Simulation summary

BaAg3Sb2 (space group C2/m), (110) surface, 4.4 Å film
functional: MACE-MPA-0 (machine-learned potential)
E_surf: 0.52 J/m2

MgPtO₃ (space group R3c, #161), (112̄0) facet, 10.3 Å slab
functional: optB88-vdW
remark: doubtful: it includes the strain energy of another functional's geometry
E_surf: 2.09 J/m2

SrLaCo (space group Cmcm, #63), (001) facet, 7.9 Å slab
functional: r2SCAN+SOC
remark: doubtful: it includes the strain energy of another functional's geometry
E_surf: 0.56 J/m2

Sc₃AsS₂ (space group P3̄m1, #164), (101̄0) facet, 9.6 Å slab
functional: PBEsol
E_surf: 1.40 J/m2

ScCoC2 (space group P4/nmm), (100) surface, 11.6 Å film
functional: HSE06
remark: doubtful: it includes the strain energy of another functional's geometry
E_surf: 2.32 J/m2

YNi₂Al₂ (space group I4/mmm, #139), (100) facet, 7.9 Å slab
functional: r2SCAN+rVV10
E_surf: 1.84 J/m2

NaHgSe (space group C2/m, #12), (010) facet, 10.7 Å slab
functional: PET-OMat-S (machine-learned potential)
E_surf: 0.17 J/m2

GaAl2N3 (space group Cc), (010) surface, 9.4 Å film
functional: HSE06
E_surf: 2.21 J/m2

KPbF₂Br (space group Cmcm, #63), (100) facet, 8.9 Å slab
functional: N12-SX
remark: doubtful: it includes the strain energy of another functional's geometry
E_surf: 0.31 J/m2

YPtPdIn (space group F4̄3m, #216), (110) facet, 11.8 Å slab
functional: TM
remark: doubtful: it includes the strain energy of another functional's geometry
E_surf: 1.34 J/m2

Pd₃Au₈ (space group C2/m, #12), (001) facet, 9.9 Å slab
functional: HSE06
remark: doubtful: it includes the strain energy of another functional's geometry
E_surf: 1.35 J/m2

MnFe₂Pt₂Ni (space group P4/mmm, #123), (110) facet, 3.8 Å slab
functional: PBEsol
remark: not the ground state; doubtful
E_surf: 2.97 J/m2

TaAu₅ (space group C2/m, #12), (110) facet, 8.3 Å slab
functional: r2SCAN
E_surf: 1.27 J/m2

ordered In₀.₅Al₀.₅S (space group Ima2, #46), (010) facet, 18.0 Å slab
functional: PET-MAD-S 1.6 (machine-learned potential)
E_surf: 0.40 J/m2

SrPt₂CuSi₂ (space group P3̄m1, #164), (101̄0) facet, 7.2 Å slab
functional: HSE06
remark: doubtful: it includes the strain energy of another functional's geometry
E_surf: 1.63 J/m2

NbMoCo4 (space group P-3m1), (10-10) surface, 12.1 Å film
functional: PBEsol
E_surf: 2.99 J/m2

Ag₆Cu (space group R3̄m, #166), (112̄0) facet, 5.7 Å slab
functional: PET-MAD-S 1.6 (machine-learned potential)
E_surf: 1.13 J/m2

Hf₂CSi (space group P6₃/mmc, #194), (112̄0) facet, 4.9 Å slab
functional: HSE06
remark: doubtful: it includes the strain energy of another functional's geometry
E_surf: 2.42 J/m2

Au2Ag8In (space group C2/m), (110) surface, 7.9 Å film
functional: r2SCAN+rVV10+SOC
remark: doubtful: it includes the strain energy of another functional's geometry
E_surf: 1.32 J/m2

Rb₂PdH₄ (space group I4/mmm, #139), (100) facet, 12.0 Å slab
functional: AM05
remark: doubtful: it includes the strain energy of another functional's geometry
E_surf: 0.22 J/m2

AgCu3 (space group P4/mmm), (110) surface, 9.5 Å film
functional: HSE06
remark: doubtful: it includes the strain energy of another functional's geometry
E_surf: 1.14 J/m2

Hf₂PdAu₃ (space group P4mm, #99), (110) facet, 4.9 Å slab
functional: MACE-MPA-0 (machine-learned potential)
E_surf: 1.17 J/m2

Ga2Al5N7 (space group C2/m), (001) surface, 12.8 Å film
functional: LDA
remark: doubtful: it includes the strain energy of another functional's geometry
E_surf: 1.77 J/m2

Co₃Ga₂Al₂ (space group R3̄m, #166), (0001) facet, 12.8 Å slab
functional: HSE06
remark: doubtful: it includes the strain energy of another functional's geometry
E_surf: 1.55 J/m2

BaInTeO₆ (space group P312, #149), (112̄0) facet, 5.5 Å slab
functional: HSE06
remark: doubtful: it includes the strain energy of another functional's geometry
E_surf: 0.84 J/m2

WCo (space group R-3m), (11-20) surface, 5.4 Å film
functional: optB88-vdW
remark: doubtful: it includes the strain energy of another functional's geometry
E_surf: 2.78 J/m2

Fe3Co (space group P4/nmm), (100) surface, 7.0 Å film
functional: PBEsol
E_surf: 3.01 J/m2

CaRhNiSi₂ (space group I4̄m2, #119), (100) facet, 4.0 Å slab
functional: LDA
remark: doubtful: it includes the strain energy of another functional's geometry
E_surf: 1.71 J/m2

SrTiF₆ (space group R3̄m, #166), (112̄0) facet, 10.7 Å slab
functional: r2SCAN+SOC
remark: doubtful: it includes the strain energy of another functional's geometry
E_surf: 0.23 J/m2

InSnSb (space group P3m1), (11-20) surface, 8.6 Å film
functional: LDA
remark: doubtful: it includes the strain energy of another functional's geometry
E_surf: 0.54 J/m2

GaAlAsSb (space group R3m), (11-20) surface, 4.2 Å film
functional: r2SCAN
E_surf: 0.51 J/m2

LaPd₂Ga (space group R3̄m, #166), (101̄0) facet, 7.6 Å slab
functional: HSE06
remark: doubtful: it includes the strain energy of another functional's geometry
E_surf: 1.22 J/m2